Computed values

amorphous HfO$_{2}$ with 6.7 OH per 100 Å² of surface, reaction Hf(NMe2)4 → HfC8H24N4(H)* (in which the surface's O-H bond parts, with what it took from the surface in brackets; Hf(NMe2)4 = tetrakis(dimethylamido)hafnium) at a full inhibitor layer of butyltrihydroxysilane (bound by Si(nBu)(OH)3 + OH* → SiC4H11O3* + H2O; 4.2 per nm²), less one molecule per cell,, supercell area of 1.19 nm² by ωB97M-V//r²SCAN+rVV10 (remark: not checked against measurements; from a constrained structure, not a true saddle; one patch of a glass that a learned potential made; the reference layer relaxed to a lower form) => TS energy relative to separated reactants -0.92 eV, activation energy E$_{a}$ referenced to the adsorbed state 0.13 eV